rhombohedral tetraaluminium tricarbide (space group R-3m) was studied in DFT-r2SCAN, where its directionally averaged hole effective mass (harmonic mean) equals 0.729 m0.
InAlAsBi (space group Pmm2) (-1% biaxial strain in the (100) plane) was studied in DFT-PBEsol, where its mean atomic volume equals 29.4 Å³ per atom.
Ge2InSbTe5 (space group Cm) (+3% biaxial strain in the (100) plane) was studied in SevenNet-0 (machine-learned potential), where its mean atomic volume equals 34.1 Å³ per atom.
Within HSE06@PBE, In2GaAlO6 (space group P-6m2) (-2% biaxial strain in the (11-20) plane) is found to have a computed minimum direct band gap of 3.936 eV.